hydrogen at the symmetric [001] tilt boundary Σ13 (510) of bcc tungsten, number of solute atoms per unit GB area = 1.3 nm⁻²
functional: RPBE
remark: the same calculation in r2SCAN missed its lab check
min. E_seg, E(most stable segregation site) − E(most stable site in bulk W): -1.19 eV